1. bare Mo(110) slab, tetrakis(dimethylamido)molybdenum adsorbed on a full inhibitor layer of acetic acid (bound by AcOH → C2H3O* + O* + ½ H2; 3.9 per nm²), 1.54 nm² cell: transition-state theory on rev-vdW-DF2//r²SCAN+rVV10 (remark: not checked against measurements; the adsorbed precursor is ionized, so this holds only at about one per cell; with estimated vibrations) molecular desorption activation energy from the local Arrhenius slope at 250 °C 0.96 eV, log10 of the molecular desorption rate constant in s⁻¹ at 150 °C 7.2, log10 of the molecular desorption rate constant in s⁻¹ at 250 °C 9.4, log10 of the molecular desorption rate constant in s⁻¹ at 350 °C 10.9
2. β-Si3N4(0001) with 6.0 OH and 6.0 NH per nm², Hf(NO3)4 adsorbed, 1.50 nm² cell: transition-state theory on optB88-vdW//r²SCAN+rVV10 (remark: not checked against measurements; includes a surface proton's move; the slab has a lower form) molecular desorption activation energy from the local Arrhenius slope at 250 °C 1.75 eV, log10 of the molecular desorption rate constant in s⁻¹ at 150 °C -1.7, log10 of the molecular desorption rate constant in s⁻¹ at 250 °C 2.3, log10 of the molecular desorption rate constant in s⁻¹ at 350 °C 5.0, log10 of the molecular desorption rate constant in s⁻¹ at 450 °C 6.9
3. bare Ru(0001), AlCl3 adsorbed on a full inhibitor layer of (dimethylamino)trimethylsilane (bound by SiMe3(NMe2) → SiC5H14N* + ½ H2; 1.9 per nm²), less one molecule per cell,, 1.57 nm² cell: transition-state theory on r²SCAN+rVV10 (remark: not checked against measurements; with estimated vibrations) molecular desorption activation energy from the local Arrhenius slope at 250 °C 2.90 eV, log10(ν_des / s⁻¹) for desorption of the intact molecule at 250 °C 17.1, log10 of the molecular desorption rate constant in s⁻¹ at 150 °C -17.5, log10 of the molecular desorption rate constant in s⁻¹ at 250 °C -10.9, log10 of the molecular desorption rate constant in s⁻¹ at 350 °C -6.4
4. amorphous Ta2O5 with 4.7×10¹⁴ OH/cm², tricarbonyl(trimethylenemethane)ruthenium adsorbed on a full inhibitor layer of acetylacetone (enol) (bound by Hacac + OH* → C5H7O2* + H2O; 3.1 per nm²), 1.27 nm² cell: transition-state theory on ωB97M-V//r²SCAN+rVV10 (remark: not checked against measurements; one patch of a glass that a learned potential made; the slab has a lower form; with estimated vibrations) molecular desorption activation energy from the local Arrhenius slope at 250 °C 0.66 eV, log10 of the molecular desorption rate constant in s⁻¹ at 150 °C 9.7, log10 of the molecular desorption rate constant in s⁻¹ at 250 °C 11.2, log10 of the molecular desorption rate constant in s⁻¹ at 350 °C 12.2
5. amorphous HfO2 with 6.7×10¹⁴ OH/cm², tricarbonyl(trimethylenemethane)ruthenium adsorbed on a full inhibitor layer of (dimethylamino)trimethylsilane (bound by SiMe3(NMe2) + H* → SiC3H9* + C2H7N; 2.5 per nm²), less one molecule per cell,, 1.19 nm² cell: transition-state theory on rev-vdW-DF2//r²SCAN+rVV10 (remark: not checked against measurements; one patch of a glass that a learned potential made; with estimated vibrations) molecular desorption activation energy from the local Arrhenius slope at 250 °C 0.55 eV, log10 of the molecular desorption rate constant in s⁻¹ at 150 °C 11.0, log10 of the molecular desorption rate constant in s⁻¹ at 250 °C 12.3, log10 of the molecular desorption rate constant in s⁻¹ at 350 °C 13.1
6. methylated amorphous SiO2 as a model for SiOCH, with 2.8 Si–CH3 nm⁻² and 1.4 OH nm⁻², bis(ethylcyclopentadienyl)ruthenium adsorbed on a full inhibitor layer of (dimethylamino)dimethyl(octyl)silane (bound by SiMe2(nOct)(NMe2) + H* → SiC10H23* + C2H7N; 0.7 per nm²), 1.45 nm² cell: transition-state theory on HSE06-D3(BJ)//r²SCAN+rVV10 (remark: not checked against measurements; one patch of a glass that a learned potential made; the slab may have a lower form; with estimated vibrations) molecular desorption activation energy from the local Arrhenius slope at 250 °C 0.62 eV, log10 of the molecular desorption rate constant in s⁻¹ at 150 °C 10.8, log10 of the molecular desorption rate constant in s⁻¹ at 250 °C 12.2
7. bare W(110) slab, MoO2Cl2 adsorbed on a full inhibitor layer of (dimethylamino)trimethylsilane (bound by SiMe3(NMe2) → SiC5H14N* + ½ H2; 2.0 per nm²), less one molecule per cell,, 1.48 nm² cell: transition-state theory on optB88-vdW//r²SCAN+rVV10 (remark: not checked against measurements; the adsorbed precursor has a lower state, perhaps behind a barrier; with estimated vibrations) molecular desorption activation energy from the local Arrhenius slope at 400 °C 4.53 eV, log10 of the molecular desorption rate constant in s⁻¹ at 250 °C -25.7, log10 of the molecular desorption rate constant in s⁻¹ at 400 °C -15.9, log10 of the molecular desorption rate constant in s⁻¹ at 550 °C -9.8
8. clean TiN(100) surface, TiCl4 adsorbed on a full inhibitor layer of acetylacetone (enol) (bound by Hacac → C5H7O2* + ½ H2; 3.4 per nm²), 1.78 nm² cell: transition-state theory on rev-vdW-DF2//r²SCAN+rVV10 (remark: not checked against measurements; the adsorbed precursor is ionized, so this holds only at about one per cell; with estimated vibrations) molecular desorption activation energy from the local Arrhenius slope at 250 °C 0.67 eV, log10 of the molecular desorption rate constant in s⁻¹ at 150 °C 8.2, log10 of the molecular desorption rate constant in s⁻¹ at 250 °C 9.8, log10 of the molecular desorption rate constant in s⁻¹ at 350 °C 10.8